Simulation summary

a-SiO2 surface at a coverage of 4.1 OH/nm², band of the rock of CH3 bonded to C (mixed with the C-C stretch of CH2 bonded to C and Si; wag of CH2 bonded to C and Si; the lower in wavenumber of 2 such; one mode per cell) at the reacting site before the step O-H* + O-Si(nPr)Cl2* → (O)2Si(nPr)Cl* + HCl (earlier: Si(nPr)Cl3 binds at O-H and loses Cl as HCl), 1.5 nm² supercell; rev-vdW-DF2 (remark: such values missed their lab check in r2SCAN+rVV10; one small patch, and a learned potential made the glass); harm. freq. 1049 cm^-1